Within ωB97M-V//ωB97X-D3(BJ), the gas-phase dissociative ionization e⁻ + SrH → Sr⁺ + H + 2 e⁻ (remark: not checked against measurements) is found to have a reaction threshold energy from thermochemistry at 0 K of 7.41 eV.
Within r²SCAN-D4//ωB97X-D3(BJ), the gas-phase dissociative ionization e⁻ + GaMe(O2CH) → GaMe⁺ + O2CH + 2 e⁻ (remark: not checked against measurements) is found to have a reaction threshold energy from thermochemistry at 0 K of 10.85 eV.
the gas-phase dissociative ionization e⁻ + SnCl(NMe2)2 → SnCl(NMe2) + NMe2⁺ + 2 e⁻ was studied in PBE0-D3(BJ)//ωB97X-D3(BJ) (remark: not checked against measurements; a ground state's spin is unsure; the ion is taken intact, though it has a lower isomer), where its reaction threshold energy from thermochemistry at 0 K equals 9.38 eV.
Within ωB97M-V//ωB97X-D3(BJ), the gas-phase dissociative electron attachment e⁻ + InH(OiPr) → InH + OiPr⁻ (remark: not checked against measurements) is found to have a reaction threshold energy from thermochemistry at 0 K of 0.14 eV.
Within ωB97M-V//ωB97X-D3(BJ), the gas-phase ion-pair formation e⁻ + GaMe2(OMe) → GaMe2⁺ + OCH3⁻ + e⁻ (remark: not checked against measurements) is found to have a reaction threshold energy from thermochemistry at 0 K of 8.44 eV.
Within PBE0-D3(BJ)//ωB97X-D3(BJ), the gas-phase dissociative electron attachment e⁻ + Ta(NMe2) → Ta + NMe2⁻ (remark: not checked against measurements; an atom's spin-orbit lowering may be too small) is found to have a reaction threshold energy from thermochemistry at 0 K of 3.17 eV.
the gas-phase dissociative electron attachment e⁻ + Ta(NEt)I3 → Ta(NEt)I2⁻ + I was studied in r²SCAN-D4//ωB97X-D3(BJ) (remark: not checked against measurements; a ground state's spin is unsure), where its reaction threshold energy from thermochemistry at 0 K equals 1.97 eV.
the gas-phase dissociative electron attachment e⁻ + MoClBr3 → MoClBr2 + Br⁻ was studied in PBE0-D3(BJ)//ωB97X-D3(BJ) (remark: not checked against measurements), where its reaction threshold energy from thermochemistry at 0 K equals -0.38 eV.
Within PBE0-D3(BJ)//ωB97X-D3(BJ), the AsCl$_2$ + Cl⁻ channel of DEA to gaseous AsCl$_3$ (remark: not checked against measurements) is found to have a reaction threshold energy from thermochemistry at 0 K of -0.37 eV.
the gas-phase dissociative ionization e⁻ + Ge(OH)(dmap) → Ge(OH) + dmap⁺ (rearranged) + 2 e⁻ (dmap: 1-dimethylamino-2-propoxo) was studied in PBE0-D3(BJ)//ωB97X-D3(BJ) (remark: not checked against measurements), where its reaction threshold energy from thermochemistry at 0 K equals 9.20 eV.
the ionizing electron–GaF$_2$(NH$_2$) collision producing GaF$_2$ + NH$_2$⁺ + 2e in the gas phase was studied in r²SCAN-D4//ωB97X-D3(BJ) (remark: not checked against measurements), where its reaction threshold energy from thermochemistry at 0 K equals 14.56 eV.
Within ωB97M-V//ωB97X-D3(BJ), the gas-phase dissociative ionization e⁻ + Co(CO)(NO)(NCMe) → Co(NO)(NCMe) + CO⁺ + 2 e⁻ (NCMe: acetonitrile) (remark: not checked against measurements; spin-contaminated) is found to have a reaction threshold energy from thermochemistry at 0 K of 15.24 eV.
Within B2GP-PLYP-D3(BJ)//ωB97X-D3(BJ), the gas-phase dissociative ionization e⁻ + isoprene → CH2CHC(CH2)2 + H⁺ + 2 e⁻ (parent molecule: 2-methyl-1,3-butadiene) (remark: this method's mean absolute error is over its lab check's limit; spin-contaminated) is found to have a reaction threshold energy from thermochemistry at 0 K of 17.38 eV.
the IrBr + Cl⁻ channel of DEA to gaseous IrClBr was studied in r²SCAN-D4//ωB97X-D3(BJ) (remark: not checked against measurements), where its reaction threshold energy from thermochemistry at 0 K equals 0.59 eV.
Br atom elimination from AlBrI upon gas-phase electron capture to leave the AlI⁻ anion was studied in r²SCAN-D4//ωB97X-D3(BJ) (remark: not checked against measurements), where its reaction threshold energy from thermochemistry at 0 K equals 2.12 eV.
the gas-phase dissociative electron attachment e⁻ + PMe2(OSiMe3) → PMe(OSiMe3) + CH3⁻ was studied in PBE0-D3(BJ)//ωB97X-D3(BJ) (remark: not checked against measurements), where its reaction threshold energy from thermochemistry at 0 K equals 3.05 eV.
the gas-phase ion-pair formation e⁻ + RuI(CO) → RuI⁻ + CO⁺ + e⁻ was studied in ωB97M-V//ωB97X-D3(BJ) (remark: not checked against measurements; a ground state's spin is unsure), where its reaction threshold energy from thermochemistry at 0 K equals 14.33 eV.
the gas-phase ion-pair formation e⁻ + Ta(OEt)3 → Ta(OEt)2⁺ + OEt⁻ + e⁻ was studied in PBE0-D3(BJ)//ωB97X-D3(BJ) (remark: not checked against measurements; a ground state's spin is unsure), where its reaction threshold energy from thermochemistry at 0 K equals 9.56 eV.
Within B2GP-PLYP-D3(BJ)//ωB97X-D3(BJ), the Re(O)H + O⁻ channel of DEA to gaseous ReO$_2$H (remark: not checked against measurements; a ground state's spin is unsure) is found to have a reaction threshold energy from thermochemistry at 0 K of 5.53 eV.
the gas-phase ion-pair formation e⁻ + CHF3 → CF3⁺ + H⁻ + e⁻ was studied in PBE0-D3(BJ)//ωB97X-D3(BJ) (remark: not checked against measurements), where its reaction threshold energy from thermochemistry at 0 K equals 12.82 eV.
the gas-phase dissociative ionization e⁻ + TeH(vinyl) → Te(vinyl)⁺ + H + 2 e⁻ was studied in ωB97M-V//ωB97X-D3(BJ) (remark: not checked against measurements), where its reaction threshold energy from thermochemistry at 0 K equals 10.90 eV.
Within PBE0-D3(BJ)//ωB97X-D3(BJ), the gas-phase dissociative ionization e⁻ + SiMe2(SiMe3) → SiMe2 + SiMe3⁺ + 2 e⁻ (remark: not checked against measurements) is found to have a reaction threshold energy from thermochemistry at 0 K of 8.76 eV.
the gas-phase dissociative ionization e⁻ + Zn(NEt2)2 → Zn(NEt2)⁺ + NEt2 + 2 e⁻ was studied in ωB97M-V//ωB97X-D3(BJ) (remark: not checked against measurements), where its reaction threshold energy from thermochemistry at 0 K equals 10.25 eV.
dissociative electron ionisation of an isolated Ir(OH)$_3$ molecule into Ir(OH)$_2$⁺, neutral OH and 2 outgoing electrons was studied in PBE0-D3(BJ)//ωB97X-D3(BJ) (remark: not checked against measurements; includes a large, rough spin-orbit shift), where its reaction threshold energy from thermochemistry at 0 K equals 11.85 eV.